First-principles data

Calculations on hexagonal MnSb with DFT (r2SCAN) yield a net magnetic moment μ of 1.9 μB per atom. Measurements on MnSb (P63/mmc) find a saturation moment per atom of 1.76 μB (NiAs type). Calculations on Zr2PdAl3 in P63/mmc with DFT (r2SCAN) yield a net magnetic moment μ of 0.3 μB per atom. Calculations on LiV2O4 in R-3m with r2SCAN+U yield a net magnetic moment μ of 0.4 μB per atom. With DFT (r2SCAN), we obtain for CaCu2GaS4 in I-42m a net magnetic moment μ of 0.0 μB per atom. With r2SCAN+rVV10, we obtain for NpIBr3 in Pmma a net magnetic moment μ of 0.0 μB per atom. Calculations on FrAuUSe3 in Cmcm with r2SCAN+rVV10 yield a net magnetic moment μ of 0.3 μB per atom. Calculations on CeMgPd in P-62m with DFT (r2SCAN) yield a net magnetic moment μ of 0.4 μB per atom. With DFT (r2SCAN), we obtain for BaGdO2 in R-3m a net magnetic moment μ of 0.0 μB per atom. Calculations on CeGd3S4 in C2/m with DFT (r2SCAN) yield a net magnetic moment μ of 0.7 μB per atom. With DFT (r2SCAN), we obtain for Sc6PdIn2 in P-62m a net magnetic moment μ of 0.4 μB per atom. With DFT (r2SCAN), we obtain for Ir2MoSi in P4/mmm a net magnetic moment μ of 0.0 μB per atom. Calculations on VPt5Ge in P4/mmm with DFT (r2SCAN) yield a net magnetic moment μ of 0.2 μB per atom. With r2SCAN+U, we obtain for Li2MnBr4 in Cmmm a net magnetic moment μ of 0.0 μB per atom. With DFT (r2SCAN), we obtain for LaFe2SiB in I4mm a net magnetic moment μ of 0.0 μB per atom. With DFT (r2SCAN), we obtain for LaScAgIn in F-43m a net magnetic moment μ of 0.0 μB per atom. With DFT (r2SCAN), we obtain for AuCu3-type NpPd3 a net magnetic moment μ of 0.0 μB per atom. With DFT (r2SCAN), we obtain for Co4RhPt in Cmcm a net magnetic moment μ of 1.6 μB per atom. Calculations on TlEuS2 in R-3m with r2SCAN+rVV10 yield a net magnetic moment μ of 0.0 μB per atom. Calculations on LiTl3U3S8 in R-3m with r2SCAN+rVV10 yield a net magnetic moment μ of 0.0 μB per atom. With DFT (r2SCAN), we obtain for MnSi3P3 in P2_1 a net magnetic moment μ of 0.3 μB per atom. With r2SCAN+U+rVV10, we obtain for CuPt3O8 in R-3m a net magnetic moment μ of 0.0 μB per atom. With r2SCAN+rVV10, we obtain for V4SiTe4 in Pbam a net magnetic moment μ of 0.0 μB per atom. Calculations on BaPtTaO6 in P312 with DFT (r2SCAN) yield a net magnetic moment μ of 0.1 μB per atom. With DFT (r2SCAN), we obtain for La5Pb4 in Pnma a net magnetic moment μ of 0.1 μB per atom.